Task: estimate the HISS result for Li substituting for Zn in Sr2ZnIn2 (C2/m) (1 in 6).
Answer: D(E) averaged from about 0.4 eV below to about 0.4 eV above EF 0.553 states/eV per atom

Task: estimate the LDA result for Y3PSb2 (No. 12).
Answer: D(E) averaged from about 0.4 eV below to about 0.4 eV above EF 0.189 states/eV per atom